{"compound": "CaAgP", "space_group": "P6̄2m, #189", "system": "point defect V(P), 1a site at x = 0, y = 0, z = 0, growth conditions giving the lowest defect formation energy", "method": "r²SCAN with HSE06 band edges", "formation energy in the +2 charge state with the Fermi level at the valence band maximum [eV]": 2.05, "formation energy in the +1 charge state with the Fermi level at the valence band maximum [eV]": 1.20, "formation energy in the 0 charge state with the Fermi level at the valence band maximum [eV]": 1.34}
{"compound": "kesterite Ag₂ZnSnTe₄", "system": "point defect Zn(Ag), 2a site at x = 0, y = 0, z = 0, growth conditions giving the lowest defect formation energy", "method": "r²SCAN+rVV10 with HSE06 band edges", "formation energy in the +1 charge state with the Fermi level at the valence band maximum [eV]": 0.04, "formation energy in the 0 charge state with the Fermi level at the valence band maximum [eV]": 0.91}
{"compound": "PrInO₃", "space_group": "Pnma, #62", "system": "point defect Oᵢ, under the most favorable growth conditions for the defect", "method": "r²SCAN with HSE06 band edges", "formation energy in the +1 charge state with the Fermi level at the valence band maximum [eV]": 1.93, "formation energy in the 0 charge state with the Fermi level at the valence band maximum [eV]": 2.70, "formation energy in the -1 charge state with the Fermi level at the valence band maximum [eV]": 5.09, "formation energy in the -2 charge state with the Fermi level at the valence band maximum [eV]": 7.27}
{"compound": "Mg3TeO6", "space_group": "R-3", "system": "Te vacancy, site 3b at 0 0 0.5, in the growth that favours it most", "method": "r²SCAN with HSE06 band edges", "formation energy in the -4 charge state with the Fermi level at the valence band maximum [eV]": 22.41, "formation energy in the -5 charge state with the Fermi level at the valence band maximum [eV]": 27.16, "formation energy in the -6 charge state with the Fermi level at the valence band maximum [eV]": 32.30}
{"compound": "MgCd2Se2S", "space_group": "Cmc21", "system": "F on S's site, in the growth that favours it most", "method": "r²SCAN+rVV10 with HSE06 band edges", "remark": "further charges may be stable", "formation energy in the +1 charge state with the Fermi level at the valence band maximum [eV]": -0.41, "formation energy in the -1 charge state with the Fermi level at the valence band maximum [eV]": 3.54}
{"compound": "GaAl₂Sb₃", "space_group": "Cc, #9", "system": "point defect Sm(Ga), under the most favorable growth conditions for the defect", "method": "r²SCAN+rVV10 with HSE06 band edges", "formation energy in the 0 charge state with the Fermi level at the valence band maximum [eV]": 2.59, "formation energy in the -1 charge state with the Fermi level at the valence band maximum [eV]": 4.12, "formation energy in the -2 charge state with the Fermi level at the valence band maximum [eV]": 5.91}
{"compound": "SrMg2As2", "space_group": "P-3m1", "system": "Se on As's site, in the growth that favours it most", "method": "r²SCAN+rVV10 with HSE06 band edges", "remark": "further charges may be stable", "formation energy in the +1 charge state with the Fermi level at the valence band maximum [eV]": -0.97, "formation energy in the 0 charge state with the Fermi level at the valence band maximum [eV]": 0.95}
{"compound": "InAsS₃", "space_group": "Cmc2₁, #36", "system": "point defect Sᵢ, under the most favorable growth conditions for the defect", "method": "r²SCAN+rVV10 with HSE06 band edges", "formation energy in the -2 charge state with the Fermi level at the valence band maximum [eV]": 3.92}
{"compound": "Ba₂GeS₄", "space_group": "Pnma, #62", "system": "point defect Sb(Ge), under the most favorable growth conditions for the defect", "method": "r²SCAN+rVV10 with HSE06 band edges", "remark": "The perfect crystal gains by a distortion that a defect or a carrier set off in another calculation, so it is probably unstable at 0 K, and these numbers are for the undistorted form", "formation energy in the +1 charge state with the Fermi level at the valence band maximum [eV]": -0.38, "formation energy in the 0 charge state with the Fermi level at the valence band maximum [eV]": 1.60, "formation energy in the -1 charge state with the Fermi level at the valence band maximum [eV]": 2.79}
{"compound": "Ca₃SeS₂", "space_group": "P3̄m1, #164", "system": "point defect V(S), under the most favorable growth conditions for the defect", "method": "r²SCAN with HSE06 band edges", "remark": "further charges may be stable", "formation energy in the +2 charge state with the Fermi level at the valence band maximum [eV]": -3.36, "formation energy in the +1 charge state with the Fermi level at the valence band maximum [eV]": -2.01, "formation energy in the 0 charge state with the Fermi level at the valence band maximum [eV]": 0.44}
{"compound": "orthorhombic SrSnO₃", "space_group": "Pnma, #62", "system": "point defect V(Sr), under the most favorable growth conditions for the defect", "method": "r²SCAN with HSE06 band edges", "formation energy in the +4 charge state with the Fermi level at the valence band maximum [eV]": 4.07, "formation energy in the +2 charge state with the Fermi level at the valence band maximum [eV]": 3.33, "formation energy in the +1 charge state with the Fermi level at the valence band maximum [eV]": 3.94, "formation energy in the -1 charge state with the Fermi level at the valence band maximum [eV]": 5.26, "formation energy in the -2 charge state with the Fermi level at the valence band maximum [eV]": 6.59}
{"compound": "NaDySe₂", "space_group": "R3̄m, #166", "system": "point defect V(Dy), under the most favorable growth conditions for the defect", "method": "r²SCAN+rVV10 with HSE06 band edges", "remark": "further charges may be stable", "formation energy in the +3 charge state with the Fermi level at the valence band maximum [eV]": 1.59, "formation energy in the +2 charge state with the Fermi level at the valence band maximum [eV]": 1.75, "formation energy in the +1 charge state with the Fermi level at the valence band maximum [eV]": 1.94, "formation energy in the -1 charge state with the Fermi level at the valence band maximum [eV]": 3.68, "formation energy in the -2 charge state with the Fermi level at the valence band maximum [eV]": 4.29, "formation energy in the -3 charge state with the Fermi level at the valence band maximum [eV]": 5.49}
{"compound": "In₂O₃", "space_group": "Pbcn, #60", "system": "point defect Hᵢ, under the most favorable growth conditions for the defect", "method": "r²SCAN with HSE06 band edges", "formation energy in the +1 charge state with the Fermi level at the valence band maximum [eV]": -1.71, "formation energy in the 0 charge state with the Fermi level at the valence band maximum [eV]": 0.76}
{"compound": "Y4Ga2O9", "space_group": "P21/c", "system": "Cr on Ga's site, site 4e at 0.45 0.17 0.12, in the growth that favours it most", "method": "r²SCAN with HSE06 band edges", "formation energy in the +3 charge state with the Fermi level at the valence band maximum [eV]": -5.00, "formation energy in the +2 charge state with the Fermi level at the valence band maximum [eV]": -3.90, "formation energy in the +1 charge state with the Fermi level at the valence band maximum [eV]": -2.13, "formation energy in the 0 charge state with the Fermi level at the valence band maximum [eV]": 1.37, "formation energy in the -1 charge state with the Fermi level at the valence band maximum [eV]": 5.66, "formation energy in the -2 charge state with the Fermi level at the valence band maximum [eV]": 9.96}
{"compound": "K2GeAs2", "space_group": "Ibam", "system": "Ba on K's site, in the growth that favours it most", "method": "r²SCAN+rVV10 with HSE06 band edges", "formation energy in the +1 charge state with the Fermi level at the valence band maximum [eV]": -0.20, "formation energy in the 0 charge state with the Fermi level at the valence band maximum [eV]": 1.22}
{"compound": "BaMoO₃(SeO₃)", "space_group": "P2₁/c, #14", "system": "point defect V(O), crystallographic site 4e at (0.11, 0.61, 0.0), synthesis conditions most favoring the defect", "method": "r²SCAN with HSE06 band edges", "remark": "further charges may be stable; From another starting structure this defect rearranged the whole cell, so a lower form exists, its energies are upper limits, and its levels may be wrong", "formation energy in the +2 charge state with the Fermi level at the valence band maximum [eV]": -2.98, "formation energy in the +1 charge state with the Fermi level at the valence band maximum [eV]": -1.13, "formation energy in the 0 charge state with the Fermi level at the valence band maximum [eV]": 1.32}